DFT results

| compound | symmetry | case | functional | result |
|---|---|---|---|---|
| Li12Ca2La2Te3(10-17) surface | R-3m | - | DFT (r2SCAN) | surface energy 0.46 J/m² |
| SrNiAl3 | I4mm | spin-orbit: if heavy | DFT (r2SCAN) | phonon-limited resistivity at 300 K along the best direction in r2SCAN, with any correction for spin-orbit coupling 15.30 μΩ cm; ratio of the highest to the lowest resistivity by direction in r2SCAN, with any correction for spin-orbit coupling 1.06; phonon-limited resistivity at 77 K by Ziman's formula 2.21 μΩ cm; rise of the phonon-limited resistivity with temperature at 300 K in r2SCAN, with any correction for spin-orbit coupling 0.372 % per K; Drude lifetime of the electrons at 300 K in r2SCAN, with any correction for spin-orbit coupling 11.3 fs; plasma energy in r2SCAN, with any correction for spin-orbit coupling 5.27 eV |
| V3Mo3C5 | Cm | - | DFT (r2SCAN) | net magnetic moment 0.00 μB per atom |
| TlBiZr2Se6 | R-3 | - | DFT (r2SCAN) | shear modulus 14 GPa; Young's modulus 34 GPa |